| formula | symmetry | system | functional | remark | result |
|---|---|---|---|---|---|
| triclinic CaCuW2O8 | P-1 | neutral Cu antisite on the W site, 36-atom cell, from the pure elements | SOGGA | doubtful: it includes the strain energy of another functional's geometry | E_f 10.7 eV |
| tetragonal CaNbPd6 | P4/mmm | - | AM05 | doubtful | electronic density of states near the Fermi level (within about 0.4 eV) 0.506 states/eV per atom |
| In2Al6As3Sb5 | R3m | Ge substituting for Sb (site 5 of 5), 1 in 15 | DFT-PBEsol | doubtful: it relaxed to a cell whose proportions differ from the given one's by over 8% | substitution energy E_sub 0.7 eV |
| trigonal La3Pd2CuAl3 | P31m | - | DFT-PBEsol | - | electronic density of states near the Fermi level (within about 0.4 eV) 0.551 states/eV per atom |
| trigonal ZrPtSe2Te2 | P3m1 | neutral vacancy on the Se sublattice (site 3 of 4), 36-atom cell | DFT-HSE06 | - | electronic density of states near the Fermi level (within about 0.4 eV) 0.333 states/eV per atom |
| rhombohedral AuSn2Sb | R-3m | (11-20) face, 4.2 Å film | DFT-r2SCAN | - | work function φ 4.6 eV |
| tetragonal HfTiMoNi | P4mm | neutral vacancy on the Hf sublattice, 32-atom cell | DFT-PBEsol | - | electronic density of states near the Fermi level (within about 0.4 eV) 0.926 states/eV per atom |
| monoclinic NaLa2TlTe4 | P2/m | substitutional Cd impurity at the Tl site, 1 in 4 | mBEEF | - | maximum atom-resolved spin moment 0.284 μ_B |
| Ca2LaAgF8 | I4/mmm | neutral Ca vacancy, 24-atom cell | DFT-r2SCAN | - | calculated energy separation between the highest filled and lowest empty states 1.007 eV |
| trigonal Hf2Ni4ZnGa | P-3m1 | (11-20) face, 10.1 Å film | DFT-HSE06 | - | calculated band-gap energy 0.0 eV |
| tetragonal Rb2CdF4 | I4/mmm | - | PBEsol+D3 | - | enthalpy of formation -2.7 eV/atom |
| monoclinic Pb2GeTeSe2 | C2/m | - | DFT-PBEsol | - | calculated band-gap energy 0.0 eV |